Simulation summary

crystal	space group	system	theory	d(H–O) at the defect [Å]	H···O distance from the defect H atom to the nearest acceptor it points toward [Å]
monoclinic hafnium oxide	P21/c	Sc–H complex (Sc_Hf–H_i), C1-symmetric defect with net charge 0	RPBE at r²SCAN's lattice	0.991	1.799